Simulation summary

* acetic acid adsorbed on α-cristobalite SiO2(101) with 4.9 F per nm², non-dissociative adsorption, θ = 0.61 nm⁻²: RPA+rSE@PBEsol//r²SCAN+rVV10 (remark: not checked against measurements) adsorption energy E_ads (negative = exothermic) -0.50 eV
* ClF3 adsorbed on hydroxylated α-Al2O3(0001) with 15.3 × 10¹⁴ bridging OH per cm², non-dissociative adsorption, θ = 0.73 nm⁻²: RPBE-D3//r²SCAN+rVV10 (remark: not checked against measurements) adsorption energy E_ads (negative = exothermic) -1.11 eV
* SiH2(NHtBu)2 adsorbed on Si(100)-(2×1), with one OH and one H on each dimer, and every OH on the same side of the row, non-dissociative adsorption, θ = 0.42 nm⁻²: ωB97M-V//r²SCAN+rVV10 (remark: not checked against measurements) adsorption energy E_ads (negative = exothermic) -0.96 eV
* CF2 on hydroxyl-covered monoclinic HfO2 (-111) with μ1-OH, bridging OH and H2O densities of 2.3, 2.3 and 2.3 nm⁻², respectively, non-dissociative adsorption, θ = 0.76 nm⁻²: RPBE-D3//r²SCAN+rVV10 (remark: not checked against measurements; at best metastable, as a reacted form is lower in r2SCAN+rVV10; a bond of the surface opens) adsorption energy E_ads (negative = exothermic) -0.93 eV